## MgY3Ir2RhZn2 in Amm2
GGA-PBEsol results
V/N: 18.9 Å3/atom

## CV2 in P-3m1, O substituting for C, 1 in 9
r²SCAN results
density of states within about 0.4 eV of the Fermi energy: 0.525 states/eV per atom